{"formula": "rutile TiO2 with 1 Be for Ti and 1 O vacancy in 12 formula units", "case": "lowest arrangement found, stress-free, space group P1, the ideal rutile cell's axes a ≤ b", "xc": "GGA-PBEsol", "remark": "not checked against measurements; undoped rutile TiO2 comes out much too soft; includes local shifts around the defects", "avg. Ti polar shift ∥ a [Å]": 0.006, "average Ti polar off-centering along b [Å]": 0.001, "mean Ti polar displacement ⟨uc⟩ [Å]": 0.068}
{"formula": "TiO2:Sc,F (rutile, 1 Sc_Ti + 1 F_O in 16 f.u.)", "case": "lowest arrangement found, stress-free, space group Cm, the ideal rutile cell's axes a ≤ b", "xc": "r²SCAN+rVV10", "remark": "not checked against measurements; functionals disagree on how polar it is; undoped rutile TiO2 comes out much too soft; includes local shifts around the defects", "avg. Ti polar shift ∥ a [Å]": 0.006, "average Ti polar off-centering along b [Å]": 0.006, "mean Ti polar displacement ⟨uc⟩ [Å]": 0.015}
{"formula": "24-formula-unit anatase TiO2 cell containing 2 La_Ti and 1 oxygen vacancy (V_O)", "case": "lowest arrangement found, stress-free, space group Pmm2, the ideal anatase cell's axes a ≤ b", "xc": "r²SCAN+rVV10", "remark": "not checked against measurements; the anatase cell is partly reconstructed; an anion lies between two sites, so this means little; its symmetry isn't settled; includes local shifts around the defects", "avg. Ti polar shift ∥ a [Å]": 0.000, "average Ti polar off-centering along b [Å]": 0.000, "mean Ti polar displacement ⟨uc⟩ [Å]": 0.023}
{"formula": "rutile TiO2 supercell (12 formula units) containing 1 oxygen vacancy and 2 Al substituting for Ti", "case": "lowest arrangement found, stress-free, space group Pm, the ideal rutile cell's axes a ≤ b", "xc": "DFT-LDA", "remark": "not checked against measurements; undoped rutile TiO2 comes out much too soft; includes local shifts around the defects", "avg. Ti polar shift ∥ a [Å]": 0.001, "average Ti polar off-centering along b [Å]": 0.001, "mean Ti polar displacement ⟨uc⟩ [Å]": 0.014}
{"formula": "perovskite CaTiO3 with 2 Y for Ti and 1 O vacancy in 8 formula units", "case": "lowest arrangement found, stress-free, space group P1, pseudocubic axes a ≤ b ≤ c", "xc": "DFT-LDA", "remark": "not checked against measurements; includes local shifts around the defects", "avg. Ti polar shift ∥ a [Å]": 0.070, "average Ti polar off-centering along b [Å]": 0.020, "mean Ti polar displacement ⟨uc⟩ [Å]": 0.096}
{"formula": "a (111) superlattice of perovskite SrTiO3 and CaHfO3", "case": "3 and 1 cation planes in turn, stress-free, space group R3, pseudocubic axes a ≤ b ≤ c", "xc": "GGA-PBEsol", "remark": "not checked against measurements; omits the quantum motion that keeps real SrTiO3 non-polar", "avg. Ti polar shift ∥ a [Å]": 0.066, "average Ti polar off-centering along b [Å]": 0.066, "mean Ti polar displacement ⟨uc⟩ [Å]": 0.067}
{"formula": "rutile TiO2 supercell (16 formula units) containing 1 oxygen vacancy and 2 Al substituting for Ti", "case": "lowest arrangement found, (101) film at +1% biaxial strain, space group P1, the ideal rutile cell's axes", "xc": "DFT-LDA", "remark": "not checked against measurements; the rutile cell can't hold a distortion that may lower it; for one orientation of the dopants; undoped rutile TiO2 comes out much too soft; includes local shifts around the defects", "avg. Ti polar shift ∥ a [Å]": 0.034, "average Ti polar off-centering along b [Å]": 0.035, "mean Ti polar displacement ⟨uc⟩ [Å]": 0.007}
{"formula": "perovskite SrTiO3 with 4 Sr replaced by Ca in a supercell of 8 formula units", "case": "one quasi-random cell, (001) film at +3% biaxial strain, space group Pm, pseudocubic axes a ≤ b", "xc": "GGA-PBEsol", "remark": "not checked against measurements; the perovskite cell's tilts and polarity may come from its cation order; for one orientation of the dopants; omits the quantum motion that keeps real SrTiO3 non-polar; includes local shifts around the defects", "avg. Ti polar shift ∥ a [Å]": 0.201, "average Ti polar off-centering along b [Å]": 0.143, "mean Ti polar displacement ⟨uc⟩ [Å]": 0.000}
{"formula": "perovskite SrTiO3 with 1 Ti replaced by Zr in a supercell of 4 formula units", "case": "(111) film clamped to the lattice of SrRuO3, space group P1, pseudocubic axes a ≤ b ≤ c", "xc": "GGA-PBEsol", "remark": "not checked against measurements; for one orientation of the dopants; omits the quantum motion that keeps real SrTiO3 non-polar; includes local shifts around the defects", "avg. Ti polar shift ∥ a [Å]": 0.035, "average Ti polar off-centering along b [Å]": 0.035, "mean Ti polar displacement ⟨uc⟩ [Å]": 0.077}
{"formula": "perovskite-type SrTiO3 co-doped on the Ti sublattice with 1 Ga and 1 Ta per 4 formula units", "case": "lowest arrangement found, stress-free, space group P4, pseudocubic axes a ≤ b ≤ c", "xc": "r²SCAN+rVV10", "remark": "not checked against measurements; functionals disagree on whether it's polar; omits the quantum motion that keeps real SrTiO3 non-polar; includes local shifts around the defects", "avg. Ti polar shift ∥ a [Å]": 0.000, "average Ti polar off-centering along b [Å]": 0.000, "mean Ti polar displacement ⟨uc⟩ [Å]": 0.056}
{"formula": "rutile TiO2 with 1 Al for Ti and 1 P for Ti in 8 formula units", "case": "lowest arrangement found, stress-free, space group P1, the ideal rutile cell's axes a ≤ b", "xc": "DFT-LDA", "remark": "not checked against measurements; undoped rutile TiO2 comes out much too soft; includes local shifts around the defects", "avg. Ti polar shift ∥ a [Å]": 0.036, "average Ti polar off-centering along b [Å]": 0.043, "mean Ti polar displacement ⟨uc⟩ [Å]": 0.002}
{"formula": "rutile TiO2 supercell (8 formula units) containing 1 oxygen vacancy and 2 Al substituting for Ti", "case": "lowest arrangement found, (001) film at 0% biaxial strain, space group Cm, the ideal rutile cell's axes a ≤ b", "xc": "GGA-PBEsol", "remark": "not checked against measurements; undoped rutile TiO2 comes out much too soft; includes local shifts around the defects", "avg. Ti polar shift ∥ a [Å]": 0.043, "average Ti polar off-centering along b [Å]": 0.043, "mean Ti polar displacement ⟨uc⟩ [Å]": 0.045, "ionic contribution to the polarization based on formal charges [μC/cm²]": 13.7}